DFT results

We ran r2SCAN on the F interstitial in IGZO (ZnInGaO4) (R3m, rhombohedral) (modeled as ordered, charge state q = -1) and found that its distance from F to Ga (the 3 nearest Ga) is 1.95 Å, its stretching force constant between F and Ga (the 3 nearest Ga) is 6.1 eV/Å², its distance from F to O (the 3 nearest O) is 2.24 Å, its stretching force constant between F and O (the 3 nearest O) is 8.3 eV/Å², its distance from F to O (the 4th to 6th nearest O) is 2.44 Å and its stretching force constant between F and O (the 4th to 6th nearest O) is 4.0 eV/Å².